Simulation summary

| compound | case | functional | remark | QCC C_Q for In-115 [MHz] |
|---|---|---|---|---|
| amorphous InGaZnO4 of low density (5.53 g/cm³) | In atom (bonded to 6 O at 2.07 to 2.25 Å), defect-free, quenched sample 5 | r2SCAN with semicore states | such values missed their lab check, which had only other elements; a learned potential made the glass; the sign means little, as η is near 1 | -165 |